First-principles data

Crystal; Symmetry; Method; Result
Sc2Rh5BeB2; P4/mbm, no. 127; r2SCAN; "average QTAIM atomic volume of Sc 9.5 Å^3; average QTAIM atomic volume of Rh 17.6 Å^3; average QTAIM atomic volume of Be 3.4 Å^3; average QTAIM atomic volume of B 7.3 Å^3"
HfSnS3; P21/m; r²SCAN+rVV10; "average QTAIM atomic volume of Hf 12.5 Å^3; average QTAIM atomic volume of Sn 22.7 Å^3; average QTAIM atomic volume of S 28.1 Å^3"
Fe3OF5; P2_1, no. 4; r²SCAN+U; "average QTAIM atomic volume of Fe 9.2 Å^3; average QTAIM atomic volume of O 14.2 Å^3; average QTAIM atomic volume of F 12.9 Å^3"
indium tellurate; P321, no. 150; r2SCAN; "average QTAIM atomic volume of In 11.7 Å^3; average QTAIM atomic volume of Te 8.4 Å^3; average QTAIM atomic volume of O 13.3 Å^3"
Ca2Pd4InSi3; P-4m2, no. 115; r2SCAN; "average QTAIM atomic volume of Ca 13.6 Å^3; average QTAIM atomic volume of Pd 22.0 Å^3; average QTAIM atomic volume of In 19.1 Å^3; average QTAIM atomic volume of Si 17.0 Å^3"
Mg6NiSn; P4_2cm, no. 101; r2SCAN; "average QTAIM atomic volume of Mg 10.6 Å^3; average QTAIM atomic volume of Ni 52.0 Å^3; average QTAIM atomic volume of Sn 51.0 Å^3"
Ba3LaSb2O9; P-3m1, no. 164; r2SCAN; "average QTAIM atomic volume of Ba 23.9 Å^3; average QTAIM atomic volume of La 17.2 Å^3; average QTAIM atomic volume of Sb 10.3 Å^3; average QTAIM atomic volume of O 14.4 Å^3"
V4Rh2Pt3; C2/m, no. 12; r2SCAN; "average QTAIM atomic volume of V 10.1 Å^3; average QTAIM atomic volume of Rh 15.5 Å^3; average QTAIM atomic volume of Pt 18.9 Å^3"
germania; I-4m2, no. 119; r2SCAN; "average QTAIM atomic volume of Ge 8.0 Å^3; average QTAIM atomic volume of O 18.6 Å^3"
Pt2O3F2; P-1, no. 2; r2SCAN; "average QTAIM atomic volume of Pt 12.5 Å^3; average QTAIM atomic volume of O 10.5 Å^3; average QTAIM atomic volume of F 11.2 Å^3"
BiZnIn2O6; R3, no. 146; r2SCAN; "average QTAIM atomic volume of Bi 15.7 Å^3; average QTAIM atomic volume of Zn 9.7 Å^3; average QTAIM atomic volume of In 12.0 Å^3; average QTAIM atomic volume of O 13.2 Å^3"
Sm3CuGeS7; P6_3, no. 173; r2SCAN; "average QTAIM atomic volume of Sm 17.6 Å^3; average QTAIM atomic volume of Cu 13.0 Å^3; average QTAIM atomic volume of Ge 11.8 Å^3; average QTAIM atomic volume of S 25.4 Å^3"
Na2LiP3O9·4H2O; P-1, no. 2; r2SCAN; "average QTAIM atomic volume of Na 8.7 Å^3; average QTAIM atomic volume of Li 3.0 Å^3; average QTAIM atomic volume of H 1.9 Å^3; average QTAIM atomic volume of P 2.9 Å^3; average QTAIM atomic volume of O 18.0 Å^3"
VFe3Si4; R3, no. 146; r2SCAN; "average QTAIM atomic volume of V 9.3 Å^3; average QTAIM atomic volume of Fe 11.3 Å^3; average QTAIM atomic volume of Si 12.4 Å^3"
Rb3Tl2InCl6; C2/m; r²SCAN+rVV10; "average QTAIM atomic volume of Rb 28.3 Å^3; average QTAIM atomic volume of Tl 33.1 Å^3; average QTAIM atomic volume of In 32.2 Å^3; average QTAIM atomic volume of Cl 36.2 Å^3"
NaZn(SO4)F; C2/c, no. 15; r2SCAN; "average QTAIM atomic volume of Na 8.5 Å^3; average QTAIM atomic volume of Zn 8.6 Å^3; average QTAIM atomic volume of S 3.5 Å^3; average QTAIM atomic volume of O 14.8 Å^3; average QTAIM atomic volume of F 12.7 Å^3"